Calculations on the Cl_S defect in MoVS2Te2 (P-6m2) (doped with 12.5% chlorine) with PBE+D3(BJ) yield a density of states within about 0.4 eV of the Fermi level of 0.642 states/eV per atom, a spin polarisation near the Fermi level of -12.79 %, a net spin moment of the cell of 3.602 μB and a largest spin moment on one atom of 0.644 μB.
Calculations on the neutral Ta_Hf defect in HfTa2C3 (P-3m1) (24 atoms per supercell) with AM05 yield a density of states within about 0.4 eV of the Fermi level of 0.296 states/eV per atom.
Calculations on Au substituting for Cu in HgBa2CuO4 (P4/mmm) (1 in 4) with PBE yield a density of states within about 0.4 eV of the Fermi level of 0.090 states/eV per atom.
With r²SCAN+rVV10, we obtain for a neutral Cu vacancy (4-fold site) in LuBa2Cu3O6 (P4/mmm) (48-atom cell) a density of states within about 0.4 eV of the Fermi level of 0.416 states/eV per atom.
Calculations on a neutral Si vacancy (site 1 of 3) in Ba2SrSi6 (P-1) (36-atom cell) with r2SCAN yield a density of states within about 0.4 eV of the Fermi level of 0.295 states/eV per atom.
Calculations on OsFeSb3As (Pm) with PBE yield a density of states within about 0.4 eV of the Fermi level of 0.404 states/eV per atom.
Calculations on WGeSi (P4/nmm) with PBEsol yield a density of states within about 0.4 eV of the Fermi level of 0.204 states/eV per atom.
With PBEsol, we obtain for Zr substituting for Ti (site 2 of 2) in HfTi3N4 (R-3m) (1 in 12) a density of states within about 0.4 eV of the Fermi level of 0.383 states/eV per atom.
Calculations on TiZrCN (P4mm) with WC yield a density of states within about 0.4 eV of the Fermi level of 0.267 states/eV per atom.
With PBE, we obtain for the neutral Zn_Ni defect in NiCu2Zn (P4/mmm) (32 atoms per supercell) a density of states within about 0.4 eV of the Fermi level of 0.347 states/eV per atom.
Calculations on the neutral Pt_Ni defect (site 3 of 3) in Ni3PtSi4 (Pm) (32 atoms per supercell) with PBEsol yield a density of states within about 0.4 eV of the Fermi level of 0.285 states/eV per atom.
With revPBE, we obtain for ZrTaSi4 (Pm) a density of states within about 0.4 eV of the Fermi level of 0.408 states/eV per atom.